orthorhombic Sr2AlTiS5 (Cmc21); r2SCAN; rate of change of the band gap with pressure -17.0 meV/GPa; calculated band-gap deformation potential dE_g/d ln V 0.88 eV; calculated derivative of the smallest direct gap with respect to ln V 0.92 eV; volume dependence of the magnetic moment, ∂ln m/∂ln V 0.17; bulk modulus under hydrostatic loading 52.1 GPa
Ba2Cu(PO4)2 (C2/m); r2SCAN; rate of change of the band gap with pressure 12.8 meV/GPa; calculated band-gap deformation potential dE_g/d ln V -0.84 eV; calculated derivative of the smallest direct gap with respect to ln V -0.90 eV; volume dependence of the magnetic moment, ∂ln m/∂ln V 0.05; bulk modulus under hydrostatic loading 65.7 GPa
Zr3N4 (Fd-3m); r2SCAN; rate of change of the band gap with pressure -6.4 meV/GPa; calculated band-gap deformation potential dE_g/d ln V 1.38 eV; calculated derivative of the smallest direct gap with respect to ln V 1.25 eV; bulk modulus under hydrostatic loading 216 GPa; vs experimental value: Zr3N4 (cubic (c-Zr3N4), I-43d): bulk modulus = 219 GPa
cubic Hg3Te2Cl2 (I213); r2SCAN+rVV10; rate of change of the band gap with pressure -118 meV/GPa; calculated band-gap deformation potential dE_g/d ln V 2.93 eV; calculated derivative of the smallest direct gap with respect to ln V 2.39 eV; bulk modulus under hydrostatic loading 24.9 GPa
BaY2CuO5 (Pnma); r2SCAN; rate of change of the band gap with pressure 1.2 meV/GPa; calculated band-gap deformation potential dE_g/d ln V -0.16 eV; calculated derivative of the smallest direct gap with respect to ln V -0.15 eV; volume dependence of the magnetic moment, ∂ln m/∂ln V 0.04; bulk modulus under hydrostatic loading 131 GPa
triclinic C22H20Mn2N4O12P2 (P-1); r2SCAN+rVV10; rate of change of the band gap with pressure -124 meV/GPa; calculated band-gap deformation potential dE_g/d ln V 2.53 eV; calculated derivative of the smallest direct gap with respect to ln V 2.60 eV; volume dependence of the magnetic moment, ∂ln m/∂ln V -0.01; bulk modulus under hydrostatic loading 20.4 GPa
monoclinic Cu2HfTe3 (C2/m); r2SCAN; rate of change of the band gap with pressure -60.5 meV/GPa; calculated band-gap deformation potential dE_g/d ln V 2.70 eV; calculated derivative of the smallest direct gap with respect to ln V 2.28 eV; bulk modulus under hydrostatic loading 44.7 GPa
Sm2OS2 (P21/c); r2SCAN (remark: 4f levels left out); rate of change of the band gap with pressure -16.4 meV/GPa; calculated band-gap deformation potential dE_g/d ln V 1.51 eV; bulk modulus under hydrostatic loading 92.2 GPa
orthorhombic Mg2CdTeSe2 (Cmc21); r2SCAN+rVV10; rate of change of the band gap with pressure 80.3 meV/GPa; calculated band-gap deformation potential dE_g/d ln V -3.80 eV; calculated derivative of the smallest direct gap with respect to ln V -3.80 eV; bulk modulus under hydrostatic loading 47.3 GPa
triclinic C30H30Er2N2O16 (P-1); r2SCAN+rVV10 (remark: 4f levels left out); rate of change of the band gap with pressure -122 meV/GPa; calculated band-gap deformation potential dE_g/d ln V 2.27 eV; calculated derivative of the smallest direct gap with respect to ln V 1.95 eV; bulk modulus under hydrostatic loading 18.6 GPa
monoclinic C2H5Cu2N5O5S (P21/c); r2SCAN+rVV10; rate of change of the band gap with pressure 33.5 meV/GPa; calculated band-gap deformation potential dE_g/d ln V -1.12 eV; calculated derivative of the smallest direct gap with respect to ln V -1.13 eV; volume dependence of the magnetic moment, ∂ln m/∂ln V 0.05; bulk modulus under hydrostatic loading 33.5 GPa
monoclinic C4H12F10N2Th2 (P21/c); r2SCAN+rVV10; rate of change of the band gap with pressure -6.7 meV/GPa; calculated band-gap deformation potential dE_g/d ln V 0.37 eV; calculated derivative of the smallest direct gap with respect to ln V 0.30 eV; bulk modulus under hydrostatic loading 54.8 GPa
triclinic Y2V2O7 (P-1); r2SCAN+U; rate of change of the band gap with pressure -28.0 meV/GPa; calculated band-gap deformation potential dE_g/d ln V 3.12 eV; calculated derivative of the smallest direct gap with respect to ln V 2.92 eV; volume dependence of the magnetic moment, ∂ln m/∂ln V -0.38; bulk modulus under hydrostatic loading 111 GPa
monoclinic C4H4O4Pb (P21/c); r2SCAN+rVV10; rate of change of the band gap with pressure -98.1 meV/GPa; calculated band-gap deformation potential dE_g/d ln V 2.41 eV; calculated derivative of the smallest direct gap with respect to ln V 2.82 eV; bulk modulus under hydrostatic loading 24.6 GPa
tetragonal SrB2C2 (I4/mcm); r2SCAN; rate of change of the band gap with pressure -11.8 meV/GPa; calculated band-gap deformation potential dE_g/d ln V 1.34 eV; calculated derivative of the smallest direct gap with respect to ln V 0.30 eV; bulk modulus under hydrostatic loading 114 GPa
tetragonal CaZnNiF6 (P42nm); r2SCAN+U; rate of change of the band gap with pressure 8.2 meV/GPa; calculated band-gap deformation potential dE_g/d ln V -0.83 eV; calculated derivative of the smallest direct gap with respect to ln V -0.62 eV; volume dependence of the magnetic moment, ∂ln m/∂ln V -0.01; bulk modulus under hydrostatic loading 101 GPa
orthorhombic CaGa2O4 (calcium gallate) (Pbcm); r2SCAN; rate of change of the band gap with pressure 24.5 meV/GPa; calculated band-gap deformation potential dE_g/d ln V -1.69 eV; calculated derivative of the smallest direct gap with respect to ln V -1.69 eV; bulk modulus under hydrostatic loading 69.2 GPa
trigonal NaLa(SO4)2·H2O (P3121); r2SCAN; rate of change of the band gap with pressure 107 meV/GPa; calculated band-gap deformation potential dE_g/d ln V -5.72 eV; calculated derivative of the smallest direct gap with respect to ln V -5.84 eV; bulk modulus under hydrostatic loading 53.6 GPa
YVW2O8 (P2/c); r2SCAN+U; rate of change of the band gap with pressure -4.9 meV/GPa; calculated band-gap deformation potential dE_g/d ln V 0.85 eV; calculated derivative of the smallest direct gap with respect to ln V -0.75 eV; volume dependence of the magnetic moment, ∂ln m/∂ln V 0.22; bulk modulus under hydrostatic loading 174 GPa
triclinic Ca4NiCo3Si8O24 (P1); r2SCAN+U; rate of change of the band gap with pressure -10.0 meV/GPa; calculated band-gap deformation potential dE_g/d ln V 1.16 eV; volume dependence of the magnetic moment, ∂ln m/∂ln V 0.01; bulk modulus under hydrostatic loading 115 GPa
hexagonal Hf2N2S (P63/mmc); r2SCAN; rate of change of the band gap with pressure 0.4 meV/GPa; calculated band-gap deformation potential dE_g/d ln V -0.08 eV; calculated derivative of the smallest direct gap with respect to ln V -0.90 eV; bulk modulus under hydrostatic loading 179 GPa
triclinic SrFe4O8 (P-1); r2SCAN+U; rate of change of the band gap with pressure 6.9 meV/GPa; calculated band-gap deformation potential dE_g/d ln V -0.55 eV; calculated derivative of the smallest direct gap with respect to ln V -0.41 eV; volume dependence of the magnetic moment, ∂ln m/∂ln V 0.11; bulk modulus under hydrostatic loading 79.8 GPa
orthorhombic Au2(SeO3)2(SeO4) (Cmc21); r2SCAN+rVV10; rate of change of the band gap with pressure 15.4 meV/GPa; calculated band-gap deformation potential dE_g/d ln V -0.55 eV; calculated derivative of the smallest direct gap with respect to ln V -0.50 eV; bulk modulus under hydrostatic loading 35.8 GPa
monoclinic MnV4O12 (C2); r2SCAN+U; rate of change of the band gap with pressure 22.6 meV/GPa; calculated band-gap deformation potential dE_g/d ln V -1.25 eV; calculated derivative of the smallest direct gap with respect to ln V -1.61 eV; volume dependence of the magnetic moment, ∂ln m/∂ln V 0.20; bulk modulus under hydrostatic loading 55.2 GPa